First-principles data

When a neutral Y vacancy in YPo in Fm-3m (32-atom cell) is calculated with r2SCAN+SOC, the near-Fermi-level density of states (DOS, window half-width ≈ 0.4 eV) is 0.617 states/eV per atom.
When Au substituting for Pt in Zr4PtCu in P4/mmm (1 in 4) is calculated with HSE06, the near-Fermi-level density of states (DOS, window half-width ≈ 0.4 eV) is 0.521 states/eV per atom.
When Au substituting for Rh (next to 7 Mg, 6 Rh and 1 V) in Mg3VRh4 in R-3m (1 in 16) is calculated with HSEsol, the near-Fermi-level density of states (DOS, window half-width ≈ 0.4 eV) is 0.302 states/eV per atom.
When a nickel substitutional on gold (14-fold site) in Mg2Au3Ag3 in Immm, #71 (1 out of 12) is calculated with BEEF-vdW, the near-Fermi-level density of states (DOS, window half-width ≈ 0.4 eV) is 0.300 states/eV per atom.
We ran PBEsol on the neutral indium vacancy (site 1 of 2) in MgTiCu4In2 in P4/mmm, #123 (32-atom supercell) and found that its near-Fermi-level density of states (DOS, window half-width ≈ 0.4 eV) is 0.391 states/eV per atom.
When Cd substituting for Ag in MoPd9Ag2 in P4/mmm (1 in 4) is calculated with r2SCAN+SOC, the near-Fermi-level density of states (DOS, window half-width ≈ 0.4 eV) is 0.885 states/eV per atom.
We ran HISS on a bismuth substitutional on tin (site 1 of 3) in ordered Sn0.375Ge0.625 in Pmm2, #25 (1 out of 12) and found that its near-Fermi-level density of states (DOS, window half-width ≈ 0.4 eV) is 0.156 states/eV per atom.
When Ti3Cu2Al in P4/mmm is calculated with TM, the near-Fermi-level density of states (DOS, window half-width ≈ 0.4 eV) is 1.058 states/eV per atom.